Simulation summary

Q: What does SCAN+rVV10 give for Sr3SSe2 (Immm)?
A: The V/N is 29.4 Å³/atom.

Task: estimate the MACE-MPA-0 (machine-learned potential) result for RbScGeCl6 (P312) (-1.5% biaxial strain in the (10-10) plane) (remark: without LO-TO splitting).
Answer: ω_max(Γ) 283 cm-1

Task: estimate the HSE06 result for Na7TaO6 (No. 146).
Answer: calculated band gap 4.36 eV

Task: estimate the HSE06 result for SrCuIn2Ge (No. 107).
Answer: V/N 23.3 Å³/atom

Q: What does r2SCAN give for Sr2NI (P63/mmc) (at 0.5 GPa)?
A: The unit-cell parameter a is 4.001 Å, the c-axis lattice parameter is 15.45 Å, the ρ is 4.904 g/cm3, the ⟨d_NN⟩ is 2.852 Å and the average nearest-neighbor distance at the 3-coordinate Sr site is 2.656 Å.

Task: estimate the r2SCAN result for HfZnIn2 (P4/mmm).
Answer: ρ 9.971 g/cm3, ⟨d_NN⟩ 3.030 Å, unit-cell parameter a 4.294 Å, c-axis lattice parameter 4.277 Å and average nearest-neighbor distance at the 12-coordinate Hf site 3.032 Å

Task: estimate the HSE06 result for Lu4Se3O4 (Amm2) (remark: doubtful: the k-mesh, or the interpolation on it, may be too coarse).
Answer: calculated band gap 1.56 eV

Q: What does LDA give for CaGa4P4S (No. 160)?
A: The hole effective mass (harmonic mean over directions) is 0.267 m0.

Task: estimate the r2SCAN result for Mn4Pt3Ni (No. 123) (fixed Mn4Co3Ni cell).
Answer: lowest q = 0 optical phonon frequency ν_opt (minus sign if imaginary) 93.08 cm-1

Q: What does r2SCAN give for Sc3In3Ga2N8 (No. 10) (+2.4% (010) biaxial strain)?
A: The longest center-to-vertex distance in the Sc coordination polyhedron is 2.334 Å and the strain perpendicular to the (010) plane is -1.276 %.

Q: What does HSE06 give for Ba4MgIn (No. 123)?
A: The lowest q = 0 optical phonon frequency ν_opt (minus sign if imaginary) is 25.36 cm-1.

Task: estimate the HSE06 result for ordered Cd0.2Zn0.8O (No. 160).
Answer: lowest q = 0 optical phonon frequency ν_opt (minus sign if imaginary) 42.44 cm-1

Q: What does r²SCAN+rVV10 give for Hf2Zr2TiCrN6 (No. 5) (remark: not the ground state)?
A: The density of electronic states g(E) within roughly 0.4 eV on either side of the Fermi level is 0.324 states/eV per atom, the spin polarization near the Fermi level is 8.73 % and the largest local magnetic moment (spin contribution) is 2.384 Bohr magnetons.

Task: estimate the SevenNet-0 (machine-learned potential) result for Au3SeF2 (Immm).
Answer: V/N 19.3 Å³/atom

Q: What does HSE06 give for BeMg3Se4 (No. 121)?
A: The V/N is 23.7 Å³/atom.

Task: estimate the r2SCAN result for Cs2TeCl4I2 (I4/mmm).
Answer: E_form -1.38 eV/atom